| Formula | Symmetry | Case | Method | Remark | Result |
|---|---|---|---|---|---|
| wurtzite aluminum nitride | No. 186 | (Mg(Al) + C(N)) complex, most stable geometry for each charge state | DD-r²SCAN | not checked against measurements | relaxation volume (charge -1, Fermi level at the valence band top) 8.7 Å³; relaxation volume (charge -1, Fermi level at the conduction band bottom) 1.7 Å³; slope of the formation energy with tensile biaxial strain in the (001) plane (charge -1, Fermi level at the valence band top) -369 meV/%; slope of the formation energy with tensile strain under uniaxial stress along [100] (charge -1, Fermi level at the valence band top) -131 meV/% |
| ZrN | Fm-3m | Zr vacancy at the coherent twin boundary through the cations on (111) | RPBE on r²SCAN geometries | not checked against measurements; the reference site may not be converged | segregation energy (on the site nearest the fault plane, negative if bound) 0.776 eV; segregation energy (on the lowest site near the fault, negative if bound) 0.179 eV |